Calculations on Ti3TaNb3C7 [R3m] with optB88-vdW yield an average DOS within approximately ±0.4 eV of the Fermi level of 0.312 states/eV per atom.
With PBEsol, we obtain for neutral antisite Pd on the Sb sublattice (PdSb) in PdCu4Sb [F-43m] (24-atom simulation cell) an average DOS within approximately ±0.4 eV of the Fermi level of 0.418 states/eV per atom.